Calculated properties

With DFT-PBEsol, we obtain for aluminum gallium oxide (Al3GaO6) (No. 146) an ε(0) of 11.3.
Calculations on double perovskite MoZnBa2O6 with DFT-PBEsol yield an ε(0) of 38.9.
With DFT-PBEsol, we obtain for silver aluminum sulfide (AgAlS2) (No. 156) an ε(0) of 19.6.
Calculations on rutile ZnF2 (No. 136) (-0.8% uniaxial strain along [100]) with DFT-PBEsol yield an ε(0) of 7.8.
Calculations on gallium nitride (GaN) with RPBE yield an ε(0) of 11.3. When it is measured, the static permittivity is 9 (hexagonal, 298 K).
Calculations on Al5InSb6 (P31m) (+2% biaxial strain in the (0001) plane, other dimensions held) with DFT (LDA) (remark: doubtful) yield an ε(0) of 14.3.
With PBE+D3(BJ), we obtain for tungsten molybdenum telluride (WMoTe4) (No. 187) (remark: doubtful) an ε(0) of 18.6.
Calculations on GaSc3O6 (R-3) (at 12 GPa) with DFT-r2SCAN yield an ε(0) of 15.0.
With DFT-PBE, we obtain for wurtzite MgTe (No. 186) (-1% biaxial strain in the (0001) plane) an ε(0) of 7.9. In the lab, unstrained MgTe (β, wurtzite, P63mc) shows a static permittivity of 6.1.
Calculations on LiI (P63mc) with DFT-PBE yield an ε(0) of 5.2. Measurements on LiI (Fm-3m) find a static permittivity of 16.85.
With DFT-PBEsol, we obtain for TiSiO4 (No. 65) (remark: doubtful) an ε(0) of 105.0. Experimentally, Ti0.5Si0.5O2 (alloy) has a static permittivity of 23 (sol-gel film calcined at 600 C, 0.5 kHz to 13 MHz, approximate).
Calculations on magnesium zinc oxide (MgZnO2) (No. 156) (at 5 GPa) with DFT-r2SCAN yield an ε(0) of 6.8.